Calculated properties

Zr3SiO in Cmcm | r²SCAN | computed band gap 0.00 eV